Computed values

1. ZrNBr, sheet: DFT-PBE E_vac − E_VBM 6.23 eV
2. CsRbO6Cl2 (space group R3m), neutral missing chlorine atom (site 1 of 2), 30-site supercell, all Δμ = 0 relative to the elemental phases: DFT-PBE formation energy 1.26 eV